formula, symmetry, case, method, result
MnCoP, Pnma, "(010) surface, 6.8 Å film", DFT-PBEsol, work function 4.65 eV
trigonal NiAuSn2, P-3m1, "(10-10)-oriented surface, 10.8 Å film", DFT-PBE, work function 4.31 eV
rhombohedral B2NP, R3m, "(11-20)-oriented surface, 10.1 Å film", DFT-r2SCAN, ionization energy 4.90 eV
monoclinic potassium tungstate, C2/m, "neutral tungsten vacancy, 28-atom cell", r2SCAN+D3(BJ), calculated widest gap near the Fermi level 2.392 eV; calculated gap between filled and empty levels 2.392 eV